Simulation summary

HSE06 on a learned potential's paths predicts that Ba migration by the interstitial mechanism in Ba2Mn2OSe2F2 (space group I4/mmm) (charge: 2, path: the easiest) has an activation barrier for hopping of 0.67 eV. r2SCAN on a learned potential's paths gives Co vacancy hopping in MnCo$_7$ (space group Fm$\bar{3}$m, no. 225) (path: the easiest) an activation barrier for hopping of 0.94 eV. CCSD(T) embedded in RPA+ gives Ca migration by the vacancy mechanism in CaS (rock-salt, charge -2) (remark: not checked against measurements) an E$_m$ (shortest jump, 4.03 Å) of 1.98 eV. HSE06 gives P migration by the vacancy mechanism in BN (space group F-43m) (zinc-blende, on N's site, paired with a vacancy of N, charge +1) a migration barrier for 3D percolation of 7.24 eV and an energy of the highest-lying transition state in which the impurity atom moves of 4.96 eV. HSE06 gives vanadium diffusing interstitially in diamond-cubic carbon (+1 charge state) a migration barrier for 3D percolation of 2.99 eV. RPA+ on HSE06's orbitals predicts that B diffusing interstitially in rhombohedral lithium tantalate (+3 charge state) (remark: this method missed its lab check) has a migration barrier along [1 2 $\bar{1}$] of 1.21 eV. RPA+ on HSE06's orbitals gives Ge diffusing interstitially in zinc(II) selenide (neutral) (remark: this method missed its lab check) a migration energy E$_m$ for 3D transport of 0.56 eV. r2SCAN gives Fe diffusing interstitially in germanium (neutral, unpaired electrons: 2) (remark: The search reached its limit of time before it had tried every likely hop, so a lower path is likelier than usual; By the program's test, r2SCAN's top is a crossing of two electronic states, and not a smooth saddle) a migration barrier for 3D percolation of 0.27 eV. r2SCAN gives Hf diffusing interstitially in zinc-blende boron arsenide (+2 charge state) a migration barrier for 3D percolation of 2.40 eV. RPA+ on r2SCAN's orbitals predicts that Li diffusing interstitially in aluminum nitride (+1 charge state) (remark: this method missed its lab check) has a migration barrier along [0 0 1] of 1.45 eV. RPA+ on HSE06's orbitals predicts that As diffusing interstitially in magnesia (+3 charge state) (remark: this method missed its lab check) has a migration energy E$_m$ for 3D transport of 2.01 eV. r2SCAN gives diffusion of the $\mathrm{Mg_{Zn}}$-$\mathrm{V_{Zn}}$ complex in zinc-blende ZnS (-2 charge state) a migration barrier for 3D percolation of 1.32 eV and an energy of the highest-lying transition state in which the impurity atom moves of 0.69 eV. r2SCAN+rVV10 on a learned potential's paths predicts that Te migration by the interstitial mechanism in HgCdTe2 (space group P-4m2) (path: the easiest) has an activation barrier for hopping of 0.00 eV. r2SCAN predicts that C diffusing interstitially in zircon-type ZrSiO$_4$ (+4 charge state) has a migration barrier along [0 0 1] of 2.14 eV and an upper bound on the 3D migration barrier of 2.83 eV. HSE06 predicts that diffusion of the $\mathrm{Be_{In}}$-$\mathrm{V_{In}}$ complex in bixbyite indium(III) oxide (-4 charge state) (remark: The guest and the vacancy have formal charges of one sign, so they may repel, and be kept together only by the definition) has a migration barrier for 3D percolation of 1.87 eV and an energy of the highest-lying transition state in which the impurity atom moves of 1.27 eV. HSE06 predicts that Ru diffusing interstitially in gallium(III) phosphide (+2 charge state) (remark: At the highest saddle the closed shell isn't the lowest electronic state; If the spin changes on the way, to 2 unpaired electrons, the barrier in r2SCAN in the smaller cell could be as low as 1.57 eV) has a migration barrier for 3D percolation of 1.91 eV.